When cubic Ni4H (space group Pm-3m) is calculated with r²SCAN, the energy of formation is 0.04 eV/atom.
We ran r2SCAN+rVV10 on orthorhombic CsSm2CuSe4 (space group Cmcm) and found that its shear modulus is 27 GPa and its Young's modulus is 69 GPa.
When the (111) surface of Ti6InBi (space group Pm-3) is calculated with r²SCAN, the surface energy is 1.69 J/m2.
When Pr2PdSi3 (space group P6/mmm) is calculated with r²SCAN (remark: 4f moments left out), the net moment is 0.00 μB/atom.
When monoclinic SrRuO4 (space group P2/c) is calculated with r²SCAN, the energy of formation is -1.78 eV/atom.
When tetragonal lead(II) tellurite is calculated with r2SCAN+rVV10, the lattice thermal conductivity along a at 300 K by the Boltzmann equation in r2SCAN is 1.00 W/(m K), the lattice thermal conductivity along b at 300 K by the Boltzmann equation in r2SCAN is 1.00 W/(m K), the lattice thermal conductivity along c at 300 K by the Boltzmann equation in r2SCAN is 0.97 W/(m K), the free path beyond which half of the heat is carried at 300 K by the Boltzmann equation in r2SCAN is 14.4 nm, the mean lattice thermal conductivity with one isotope of each element at 300 K by the Boltzmann equation in r2SCAN is 0.99 W/(m K) and the share of the heat-carrying phonons' scattering that is by four-phonon collisions at 300 K by the Boltzmann equation in r2SCAN is 13.7 %.
We ran r2SCAN+rVV10 on hexagonal Cs6PbSe4 (space group P6_3mc) and found that its energy of formation is -1.25 eV/atom.
When monoclinic KTbPdO3 (space group C2/m) is calculated with HSE (remark: 4f moments left out), the net moment is 0.00 μB/atom.